With rev-vdW-DF2//r2SCAN+rVV10, we obtain for tetrakis(dimethylamido)hafnium adsorbed on a full inhibitor layer of CF3COOH (bound by CF3COOH + OH* → C2O2F3* + H2O; 3.4 per nm²) on a-SiO2 slab with 4.1 surface OH per nm² (1.45 nm² cell) (remark: not checked against measurements; one patch of a glass that a learned potential made; the slab has a lower form) an adsorption energy of the intact molecule, negative when bound of -0.37 eV.